Computed values

[HSE06] RbLiHgS2 (I-4m2, no. 119): theoretical band gap Eg = 2.08 eV
[GW (G0W0@r2SCAN)] molybdenum(IV) telluride (P-6m2, no. 187): theoretical band gap Eg = 1.35 eV; vs measured: MoTe2 (2H): band gap 1.0 eV (indirect)
[r2SCAN] HoPdGa2 (Cmcm, no. 63) (remark: 4f levels left out): theoretical band gap Eg = 0.00 eV
[r2SCAN+rVV10] TmSCl (Pmmn, no. 59) (remark: 4f levels left out): theoretical band gap Eg = 3.26 eV
[r2SCAN] Sc3Pt2In3 (P-62m, no. 189): theoretical band gap Eg = 0.00 eV
[HSE06] KNaRuCl6 (P-31c, no. 163): theoretical band gap Eg = 1.85 eV
[HSE06] K3SbSe4 (R3c): theoretical band gap Eg = 2.39 eV
[r2SCAN] Sc5RhIn4 (P4/mmm, no. 123): theoretical band gap Eg = 0.00 eV
[r2SCAN] LaCuPO (P4/nmm, no. 129): theoretical band gap Eg = 0.00 eV
[HSE06] K2CuHgF6 (I4/m, no. 87): theoretical band gap Eg = 3.66 eV
[HSE06] NaPbCuS2 (P2/c, no. 13): theoretical band gap Eg = 1.80 eV
[HSE06] Li2Cu2PoO6 (C2/m): theoretical band gap Eg = 2.25 eV